At the r²SCAN on HSE06 geometries level, the V_N-Si_Al associate in 2H-AlN (charge +1, spin 1/2, about Cs symmetry, nucleus: Al with 3 N at 1.88 to 1.90 Å, 3.19 Å from the atom with the most spin, mean of 2 alike) shows a quadrupole coupling eQVzz/h of ²⁷Al of 9.88 MHz and a net spin on the atom (in its Voronoi cell) of 0.111 electrons.
At the r²SCAN on HSE06 geometries level, Mo on Al's site in α-Al2O3 [R-3c] (charge 0, spin 3/2, about C3 symmetry, nucleus: Al with 6 O at 1.85 to 2.00 Å, 3.53 Å from the atom with the most spin, mean of 3 alike) shows a quadrupole coupling eQVzz/h of ²⁷Al of -4.10 MHz and a net spin on the atom (in its Voronoi cell) of 0.005 electrons.